Computed values

1. a-InGaZnO₄ obtained at a quenching rate of 3 K ps⁻¹, mean spectrum of 32 random O atoms, defect-free, 1 eV broadening, energy scale calibrated to ZnO's measured peak: LAK with a full core hole on r2SCAN geometries (remark: not checked against measurements; a learned potential made the glass) cross-section at the top of the only O K-edge NEXAFS peak 0.96 Mb
2. amorphous In-Ga-Zn-O (In:Ga:Zn = 3:1:2), O atom (of a hydroxyl; neighbours Zn at 1.97 Å (which has 5 O), In at 2.31 Å (5 O), In at 2.34 Å (5 O); H at 0.998 Å; 1.0 Å from the defect) at interstitial H (charge +1; as a hydroxyl; nearest metals Zn at 2.3 Å, Zn at 2.3 Å, In at 2.6 Å, In at 2.9 Å and In at 3.0 Å), 1 eV broadening, energy scale calibrated to ZnO's measured peak: LAK with a full core hole on r2SCAN geometries (remark: not checked against measurements; a learned potential made the glass) O K-edge absorption cross section at the 1st of 4 peaks 0.86 Mb, cross section at the 2nd of 4 maxima in the O K-edge NEXAFS 0.98 Mb, oxygen K-edge X-ray absorption cross section at peak 3 of 4 1.17 Mb, O K-edge XAS intensity at the top of peak 4 of 4 (as a cross section) 0.34 Mb
3. amorphous In-Ga-Zn oxide (In:Ga:Zn = 5:1:6), O atom (neighbours Zn at 2.05 Å (which has 4 O), In at 2.08 Å (5 O), In at 2.17 Å (6 O), In at 2.18 Å (6 O)), defect-free, quenched sample 1, 1 eV broadening, energy scale calibrated to ZnO's measured peak: r2SCAN with half a core hole (remark: not checked against measurements; a learned potential made the glass) O K-edge absorption cross section at the 1st of 2 peaks 0.86 Mb, cross section at the 2nd of 2 maxima in the O K-edge NEXAFS 1.15 Mb
4. amorphous In-Ga-Zn-O (In:Ga:Zn = 10:1:1), O atom (neighbours In at 2.13 Å (which has 5 O), In at 2.16 Å (5 O), In at 2.28 Å (6 O), In at 2.42 Å (5 O); 2.72 Å from the defect) at an O vacancy (charge 0; the missing O was bonded to 4 In; nearest metals In at 1.9 Å, In at 2.1 Å, In at 2.3 Å, In at 2.3 Å and In at 3.4 Å), 1 eV broadening, energy scale calibrated to ZnO's measured peak: LAK with a full core hole on r2SCAN geometries (remark: not checked against measurements; a learned potential made the glass) O K-edge absorption cross section at the 1st of 3 peaks 0.81 Mb, cross section at the 2nd of 3 maxima in the O K-edge NEXAFS 0.78 Mb, oxygen K-edge X-ray absorption cross section at peak 3 of 3 0.34 Mb
5. amorphous In-Ga-Zn-O (In:Ga:Zn = 5:1:3), O atom (neighbours Ga at 1.80 Å (which has 4 O), In at 2.15 Å (6 O), In at 2.19 Å (6 O)), defect-free, quenched sample 1, 1 eV broadening, energy scale calibrated to ZnO's measured peak: r2SCAN with a full core hole (remark: not checked against measurements; a learned potential made the glass) O K-edge absorption cross section at the 1st of 2 peaks 1.32 Mb, cross section at the 2nd of 2 maxima in the O K-edge NEXAFS 0.73 Mb
6. amorphous In-Ga-Zn-O (In:Ga:Zn = 1:3:2), O atom (neighbours Ga at 1.85 Å (which has 4 O), Ga at 1.94 Å (4 O), Ga at 1.98 Å (4 O); 2.43 Å from the defect) at an O vacancy (charge +2; the missing O was bonded to 2 In and 1 Ga; nearest metals Ga at 2.0 Å, Ga at 2.4 Å, In at 2.4 Å, In at 3.0 Å and Ga at 3.0 Å), 1 eV broadening, energy scale calibrated to ZnO's measured peak: r2SCAN with half a core hole (remark: not checked against measurements; a learned potential made the glass; includes a lasting rearrangement of the glass) O K-edge absorption cross section at the 1st of 2 peaks 1.39 Mb, cross section at the 2nd of 2 maxima in the O K-edge NEXAFS 0.40 Mb
7. non-crystalline In-Zn oxide of metal composition In:Zn = 1:1, O atom (neighbours Zn at 2.04 Å (which has 5 O), In at 2.06 Å (5 O), In at 2.09 Å (5 O), Zn at 2.10 Å (5 O)), defect-free, quenched sample 4, 1 eV broadening, energy scale calibrated to ZnO's measured peak: LAK with a full core hole on r2SCAN geometries (remark: not checked against measurements; a learned potential made the glass) O K-edge absorption cross section at the 1st of 3 peaks 1.07 Mb, cross section at the 2nd of 3 maxima in the O K-edge NEXAFS 0.44 Mb, oxygen K-edge X-ray absorption cross section at peak 3 of 3 0.62 Mb